{"formula": "reaction Ru(EtCp)* + O* → Ru(cyclo[C(CH2CH2)CHCHCHCH])* + OH* on Ru(10-11)", "xc": "harmonic transition-state theory on RPBE//rev-vdW-DF2", "200 °C forward rate constant per site at unit coverages, log10(k/s⁻¹)": -5.6, "300 °C forward rate constant per site at unit coverages, log10(k/s⁻¹)": -2.5, "400 °C forward rate constant per site at unit coverages, log10(k/s⁻¹)": -0.3, "log10 of the backward rate constant in site⁻¹ s⁻¹ at 300 °C and unit coverages": 4.1}
{"formula": "NHNH* → 2 NH* on Mo(111)", "xc": "harmonic transition-state theory on optB88-vdW//rev-vdW-DF2", "remark": "the same calculation in rev-vdW-DF2 missed its lab check on barriers", "log10 of the forward rate constant in s⁻¹ at 200 °C": 11.1, "log10 of the forward rate constant in s⁻¹ at 300 °C": 11.4, "log10 of the forward rate constant in s⁻¹ at 400 °C": 11.7, "log10 of the backward rate constant in site⁻¹ s⁻¹ at 300 °C and unit coverages": -6.9, "log10 of the reactive sticking coefficient at 300 °C": 0.0}